Pd2CuSn (space group P4/mmm), at 2 GPa by HSE06 → calculated band gap 0.00 eV